Simulation summary

La4FeZn3 (P4/mmm) by r2SCAN => saturation magnetisation μ_0M_s 0.13 T, Fermi-level spin polarization -14 %
hexagonal FrS₂U (P6₃/mmc, #194) by r2SCAN+rVV10 => saturation magnetisation μ_0M_s 0.28 T, Fermi-level spin polarization 100 %
tetragonal F₈Na₃Np (I4/mmm, #139) by r2SCAN => saturation magnetisation μ_0M_s 0.15 T
monoclinic Ag₃Cl₈Mn₂ (C2/m, #12) by r2SCAN+U+rVV10 => saturation magnetisation μ_0M_s 0.36 T, Fermi-level spin polarization 100 %
triclinic La₆O₁₂Sn (P-1, #2) by r2SCAN => saturation magnetisation μ_0M_s 0.075 T, Fermi-level spin polarization -99 %
cubic AmCl₆Fr₂Li (Fm-3m, #225) by r2SCAN+rVV10 => saturation magnetisation μ_0M_s 0.24 T
ZnFe(O2)F5 (Imma) by r2SCAN+U => saturation magnetisation μ_0M_s 0.19 T
triclinic Cl₆CsNp (P-1, #2) by r2SCAN+rVV10 => saturation magnetisation μ_0M_s 0.096 T
Ba3AsS (P21/m) by r2SCAN+rVV10 => saturation magnetisation μ_0M_s 0.001 T, Fermi-level spin polarization 2 %
triclinic CoCuF₅Na (P-1, #2) by r2SCAN+U => saturation magnetisation μ_0M_s 0.24 T
inverse spinel copper ferrite (Imma, #74) by r2SCAN+U => saturation magnetisation μ_0M_s 0.16 T; vs measured: CuFe2O4 (I41/amd): saturation magnetisation 0.17 T (298 K, slow-cooled)
CsSrNpBr6 (Cc) by r2SCAN+rVV10 => saturation magnetisation μ_0M_s 0.14 T
triclinic Cu₂F₃ (P-1, #2) by r2SCAN+U => saturation magnetisation μ_0M_s 0.19 T
orthorhombic Ba₃O₅Pu₂S₂ (Cmcm, #63) by r2SCAN => saturation magnetisation μ_0M_s 0.38 T
CaCu5-type Co₅La by r2SCAN => saturation magnetisation μ_0M_s 1.04 T, Fermi-level spin polarization -60 %; vs measured: saturation magnetisation 0.909 T (CaCu5 type)
PuZr2F11 (Ibam) by r2SCAN => saturation magnetisation μ_0M_s 0.27 T